Calculated properties

[rev-vdW-DF2] the reaction CHCHCCHCHC* → CCHCHC* + C2H2* on Co(0001) (remark: not checked against measurements): reaction energy relative to isolated adsorbed species, without coadsorbate interactions = -0.23 eV
[DFT (LDA)] wurtzite Al0.67Sc0.33N doped with 8.33% B on the cation sites, (0001) film at +2% biaxial strain, one quasi-random Al28Sc16B4N48 cell, single domain (remark: not checked against measurements): e33 = 3.60 C m⁻², e31 = -0.81 C m⁻², e15 = -0.14 C m⁻², clamped-film piezoelectric coefficient e31,f = -4.17 C m⁻²
[r2SCAN+rVV10] bare α-MoO3(010), ligand transfer O* + BF3 → O-BF2* + F*, which hands F to a top Mo atom (originally bonded to 6 O), 1.29 nm² cell (remark: not checked against measurements; the slab may be too thin): ΔE_ads before reaction (negative if bound) = -0.30 eV
[r2SCAN+rVV10] clean tetragonal SrTiO3(001) with SrO as the outermost layer, etch step *OH + *OH → *O + H2O(g) (H2O forming from OH and a neighbouring OH; once the site has reacted with 2 HF), 1.21 nm² cell (remark: not checked against measurements; the initial surface may have a lower form): energy change of reaction through to fully separated products = 2.00 eV, ΔE_rxn before desorption of the products = 0.88 eV